compound & space group & theory & shear modulus of elasticity [GPa] & Young modulus [GPa] \\
\hline
NbTi$_2$Si & Cmcm, orthorhombic & r2SCAN & 77 & 198 \\